First-principles data

- CaPS₃ (P2₁/c), Sb_S center (site 2 of 3), 1 in every 24 substituted: r2SCAN meta-GGA net spin magnetic moment per cell 1 μB
- chalcopyrite-type zinc silicon phosphide, Sc_Zn center, 1 in every 8 substituted: DFT (PBEsol) (remark: doubtful: the moment doesn't fit the electron count, so bands are partly filled on this k-mesh) net spin magnetic moment per cell 0.654 μB, highest spin moment of any atom 0.197 μB
- CsAgO (I4/mmm), neutral Cu interstitial, 36-atom cell: r²SCAN+rVV10 net spin magnetic moment per cell 1 μB, highest spin moment of any atom 0.185 μB
- thallium tin trichloride (R3c), In_Sn center, 1 in every 6 substituted: DFT (PBEsol) (remark: doubtful: the moment doesn't fit the electron count, so bands are partly filled on this k-mesh) net spin magnetic moment per cell 0.556 μB, highest spin moment of any atom 0.165 μB
- NaIn₂GaI₄ (sodium indium gallium iodide) (P2/m), neutral I_Na center, 32 atoms per supercell: DD-RSH-CAM (remark: doubtful: the moment doesn't fit the electron count, so bands are partly filled on this k-mesh) net spin magnetic moment per cell 1 μB, highest spin moment of any atom 0.134 μB
- Cr2MnPd9 (P4/mmm), Cu substituting for Pd (site 3 of 4), 1 in 36: EV93 (remark: doubtful) net spin magnetic moment per cell 41.4 μB
- monoclinic zirconium dioxide (P2₁/c), Ca_Zr center, 1 in every 8 substituted: DFT-LDA net spin magnetic moment per cell 2 μB, highest spin moment of any atom 0.531 μB
- TlGaO₂ (thallium gallium oxide) (Ima2), Mg_Tl center, 1 in every 8 substituted: PBEsol+D3(BJ) net spin magnetic moment per cell 1 μB, highest spin moment of any atom 0.271 μB